Q: What does HSE06 + spin-orbit coupling give for electrons in Hf3ZrS8 in R-3m?
A: The peak thermoelectric power factor per relaxation time at 300 K is 13 ×10¹⁰ W/(m K² s), the peak thermoelectric power factor per relaxation time at 600 K is 39 ×10¹⁰ W/(m K² s) and the peak thermoelectric power factor per relaxation time at 900 K is 67 ×10¹⁰ W/(m K² s).

Task: estimate the r²SCAN result for cubic calcium nitride.
Answer: average phonon frequency of the Ca atoms 216 cm-1 and average phonon frequency of the N atoms 357 cm-1

Q: What does r²SCAN give for MoSi2-type Ti2Zn in I4/mmm?
A: The plasma energy ħω_p is 3.9 eV, the root mean square electron velocity on the Fermi surface is 0.32 ×10⁶ m/s, the logarithmic moment ωln of the Eliashberg function is 17 meV, the Allen–Dynes root-mean-square phonon frequency ω2 is 22 meV, the λ⟨ω²⟩ is 290 meV² and the phonon energy at which the cumulative electron-phonon coupling λ(ω) reaches half its total is 20 meV.

Task: estimate the r²SCAN result for Sr4MgSi2N6 in Fddd (at 300 K).
Answer: phonon thermal conductivity along the a axis 6.2 W/m-K, b-direction phonon thermal conductivity kph 2.6 W/m-K and lattice thermal conductivity κl in the c direction 2.9 W/m-K